Computed values

Compound  Space group  Case  Functional  Work function [eV]
Rh5Ge3  R-3m  (0001) surface  r2SCAN  4.96
Ba4Pt2Bi  I-42d  (110) surface  r2SCAN+rVV10  2.24
hafnium copper silicide HfCuSi  Pnma  (0 0 1) surface plane  r2SCAN  4.56
TiNiPd  P4/nmm  (110) surface, no spin  r2SCAN  4.43
Nb2PtTe4  C2/m  (001) surface  r2SCAN  4.75
(1 1 4)-oriented intermetallic TiPd4Zn3 surface  I4/mmm  -  r2SCAN  4.61
niobium aluminum carbide Nb3Al2C2  I4/mmm  (1 1 2) surface plane  r2SCAN  3.74
BaAu3Ga4  P4/mmm  (111) surface  r2SCAN  3.79
(1 0 0)-oriented intermetallic CoCu2Ga7 surface  P4/mnc  no spin  r2SCAN  4.40
niobium iron nickel silicide Nb2FeNiSi2  Pmc21  (0 1 0) surface plane  r2SCAN  3.96
iron nickel silicide Fe2NiSi3  Cmmm  (1 5 1) surface plane  r2SCAN  4.71
Mo6ZnP  Pm-3  (111) surface  r2SCAN  4.03
(1 0 0)-oriented intermetallic TaRe24Al4 surface  I-43m  -  r2SCAN  4.66
Ni2Pt7Zn7Ga2  Cmmm  (110) surface, no spin  r2SCAN  4.46
(1 0 3)-oriented intermetallic ZrWMo surface  Imma  -  r2SCAN  3.92
Mn3B  Cmcm  (041) surface  r2SCAN  4.04
niobium zinc nitride Nb2ZnN  Cmcm  (0 1 0) surface plane  r2SCAN  4.86
(01-13)-oriented Ge4Te5 surface  P-3m1  -  r2SCAN+rVV10  4.56
scandium zirconium nitride Sc4ZrN4  R-3m  (10-17) surface plane  r2SCAN  2.64
(0 4 1)-oriented intermetallic Pd3Pb3Bi4 surface  Cmcm  -  r2SCAN  4.07
(1 5 0)-oriented tungsten aluminium boride surface  Cmcm  -  r2SCAN  4.56
(2 1 0)-oriented intermetallic TaPt2 surface  Pnma  -  r2SCAN  4.99
(1 1 5)-oriented intermetallic La5RhSn4 surface  Cmcm  -  r2SCAN  3.37
titanium ruthenium oxide TiRu7O16  Immm  (1 0 0) surface plane  r2SCAN  5.77
(2 1 1)-oriented intermetallic CaPt2Sn3 surface  Pn-3m  -  PBEsol  3.87
(11-20)-oriented intermetallic FeRh3Zn2 surface  P-3m1  -  r2SCAN  4.77
scandium hafnium nitride Sc2HfN3  I4/mmm  (1 1 0) surface plane  r2SCAN  2.02
(2 1 0)-oriented alpha′-CoFe surface  -  -  r2SCAN  4.34
(1 1 1)-oriented intermetallic YHfAu5 surface  P4/nmm  -  r2SCAN  4.11
(0 0 1)-oriented GaCo8Ca3SrKGe7 surface  P4/nmm  -  r2SCAN+rVV10  2.39
(2 2 1)-oriented triniobium germanide surface  P4/mmm  -  r2SCAN  4.47
potassium tantalum tungsten telluride KTaW2Te3  P21/m  (0 0 1) surface plane  r2SCAN+rVV10  3.98